{"formula": "Cu₃Nb₇O₁₉", "sg": "C2", "xc": "r²SCAN+U", "E_form [eV/atom]": -2.6}
{"formula": "Fe3O4", "sg": "P41", "case": "gap: own, wavelength: 700, thickness: 300", "xc": "r²SCAN+U with independent particles and r²SCAN+U's gap, where absorption reaches 1 per μm", "remark": "by direct transitions alone, 0.10 eV above the indirect gap", "E(α = 1 μm⁻¹) [eV]": 1.16}
{"formula": "LiZrTe₂", "sg": "P3̄m1", "xc": "r²SCAN+D4, for the best-conducting or the mean polarisation", "remark": "above a zero of ε1 at 1.08 eV that is too damped to count", "lowest plasmon excitation energy (polarization-averaged or polarized along the best-conducting direction) [eV]": 16.89}
{"formula": "WC-type MoP", "case": "spin-orbit: if heavy", "xc": "phonons alone in r²SCAN, at 300 K", "phonon-limited electrical resistivity at room temperature [μΩ-cm]": 11.12, "electron MFP at room temperature (r²SCAN, incl. SOC correction if any) [nm]": 10.7}